{"formula": "Sn2SO2", "sg": "Cm", "xc": "HSE06 hybrid DFT", "calculated band gap [eV]": 2.04}
{"formula": "TaNb2IrNi2", "sg": "I4/mmm", "xc": "r2SCAN meta-GGA", "calculated band gap [eV]": 0.00}